r2SCAN+SOC gives Ba2PN3 (Cmcm) a valence spin splitting of 0.00 meV, a valence spin splitting coefficient α of 0.00 eV Å, a conduction spin splitting of 0.00 meV and a conduction spin splitting coefficient α of 0.00 eV Å.